First-principles data

zinc blende Si₀.₅Ge₀.₅(110) surface [F4̄3m], 15.7 Å film with H-terminated surfaces by DFT-PBEsol => distance between the slab's top and bottom atomic planes, not counting H 13.69 Å, shortest distance between non-H atoms 2.389 Å